3C-carborundum, silicon interstitial, 3C polytype, charge +2, spin 1, about C3v symmetry, nucleus: C with 5 Si at 1.83 to 2.01 Å, 1.83 Å from the atom with the most spin, mean of 3 alike
functional: r2SCAN on HSE06 geometries
remark: the ground state is unsure; the cell is far too small for this state; in a test radical the isotropic part was over 25% off the all-electron value
isotropic ¹³C hyperfine coupling constant: 26.5 MHz
b(¹³C) (where A∥ = a + 2b): 0.13 MHz

carbon (Fd-3m, #227), aluminum–oxygen complex (Al_C–O_C), charge 0, spin 1/2, about Cs symmetry, nucleus: C with 4 C at 1.48 to 1.55 Å, 1.48 Å from the atom with the most spin, mean of 2 alike
functional: PBEsol on HSE06 geometries
isotropic ¹³C hyperfine coupling constant: -19.7 MHz
b(¹³C) (where A∥ = a + 2b): 1.57 MHz
Voronoi spin population of the atom: 0.009 electrons